DFT results

The Te primary knock-on atom (PKA) in Sb2Te3 (tetradymite structure, bonded to 3 Sb, 140-atom cell at 0 K, at r2SCAN+rVV10's lattice, kicked along [-1 0.34 0.66 -0.45], 100° from pointing at a bonded neighbour, on a line that passes 1.7 Å from the Te atom 3.5 Å ahead) was studied in r²SCAN molecular dynamics (remark: not checked against measurements; the damage lies in a narrow window, as a stronger kick left none), where its Ed (any lasting lattice damage) equals 16.4 eV.

Within r²SCAN molecular dynamics, the Mo primary knock-on atom (PKA) in MoS2 (2H polytype, bonded to 6 S, 150-atom cell at 0 K, at r2SCAN+rVV10's lattice, kicked along [1 -0.71 -0.29 -0.73], 24° from pointing at a bonded neighbour, on a line that passes 1.0 Å from the S atom 2.2 Å ahead) (remark: not checked against measurements) is found to have an Ed (any lasting lattice damage) of 19.7 eV and an Ed (Frenkel defect, not necessarily of the primary knock-on atom) of 19.7 eV.